First-principles data

compound & symmetry & functional & formation energy per atom [eV per atom] \\
\hline
ErFeAl & Amm2 & r2SCAN & -0.3 \\